Computed values

Compound & Theory & Breaking Al-F bond distance at the TS [Å] & Magnitude of the TS imaginary frequency with the slab atoms held fixed [cm⁻¹] & q$_{Bader}$(ads) at the TS [e] & E$_{ZPE}$(TS) − E$_{ZPE}$(IS) [eV] \\
\hline
F ligand detachment on Al-terminated RuAl(100) (Al(CH$_{3}$CH(CH$_{2}$)CH$_{3}$)F → Al(CH$_{3}$CH(CH$_{2}$)CH$_{3}$) + F, all species adsorbed) & rev-vdW-DF2 & 3.76 & 38 & -1.34 & -0.04 \\